| Crystal | Space group | Case | Theory | Principal component of A(¹⁴N) with the smallest absolute value [MHz] | ¹⁴N principal hyperfine coupling constant (middle by magnitude) [MHz] | Largest-magnitude principal value of the ¹⁴N hyperfine tensor [MHz] | Core contribution to A_iso(¹⁴N) [MHz] |
|---|---|---|---|---|---|---|---|
| wurtzite aluminium nitride | - | Ga-on-Al substitution complexed with a Ca-on-Al substitution, charge 0, spin 1/2, about C1 symmetry, nucleus: N with 4 Al at 1.86 to 1.91 Å, 2.79 Å from the atom with the most spin | HSE06 | 0.60 | 0.61 | 10.0 | -2.97 |
| wurtzite gallium mononitride | P6_3mc | Sn-on-Ga substitution complexed with a Cd-on-Ga substitution, charge +1, spin 1/2, about Cs symmetry, nucleus: N with 3 Ga at 1.95 Å and 1 Cd at 2.25 Å, with the most spin | HSE06 | -6.88 | -6.90 | 76.1 | -28.3 |
| cubic boron nitride | F-43m | C-on-B substitution complexed with a C-on-B substitution, charge +1, spin 1/2, about Cs symmetry, nucleus: N with 1 C at 1.45 Å and 3 B at 1.57 to 1.60 Å, 1.45 Å from the atom with the most spin | HSE06 | -3.30 | -6.86 | -7.56 | 0.38 |